| Formula | Symmetry | Functional | Result |
|---|---|---|---|
| orthorhombic PdPtCuIn | No. 47 | r2SCAN | (ρλ)_max (worst transport axis) 24.6 ×10⁻¹⁶ Ω m² |
| monoclinic La2SbO5F | No. 14 | r2SCAN | stiffness coefficient c44 57.2 GPa; stiffness coefficient c55 43.3 GPa; stiffness coefficient c66 67.5 GPa; stiffness coefficient c15 13.1 GPa; stiffness coefficient c25 -9.2 GPa; stiffness coefficient c35 10.9 GPa |
| orthorhombic YAuGa | No. 62 | r2SCAN | width of the energy range where the principal components of Re ε differ in sign 0.00 eV; ⟨ε_2^inter⟩ (800–2500 nm) 26 |
| hexagonal ScMoB4 | No. 191 | r2SCAN | zz component of the Sc electric-field-gradient tensor in its principal axis system 2.02 ×10²¹ V/m²; Sc-site field-gradient asymmetry parameter 0.00; modulus of the scandium nuclear quadrupole coupling e²Qq/h 10.7 MHz; highest pure quadrupole resonance frequency of scandium 2.30 MHz; zz component of the Mo electric-field-gradient tensor in its principal axis system -2.09 ×10²¹ V/m²; Mo-site field-gradient asymmetry parameter 0.00 |
| BaIr2BAs | I4mm | r2SCAN | calculated SOC-corrected band gap 0.00 eV |
| tetragonal YFeIrSi2 | No. 119 | r2SCAN | net magnetization 0.00 μ_B/atom |
| tetragonal ordered Ta0.5Nb0.5W2Mo | No. 115 | r2SCAN | ω_p 6.37 eV; root-mean-square Fermi velocity 7.55 ×10⁵ m/s; ρ_0λ product 10.4 ×10⁻¹⁶ Ω m²; lowest Drude plasma frequency 6.21 eV; highest plasma frequency ω_p in any direction 6.68 eV; electrical resistivity times electron mean free path (ρ·λ) for transport along the best axis 9.53 ×10⁻¹⁶ Ω m² |
| tetragonal Sc2RhAu | No. 123 | r2SCAN | ω_p 6.12 eV; root-mean-square Fermi velocity 6.72 ×10⁵ m/s; ρ_0λ product 9.22 ×10⁻¹⁶ Ω m²; lowest Drude plasma frequency 5.04 eV; highest plasma frequency ω_p in any direction 6.59 eV; electrical resistivity times electron mean free path (ρ·λ) for transport along the best axis 8.17 ×10⁻¹⁶ Ω m² |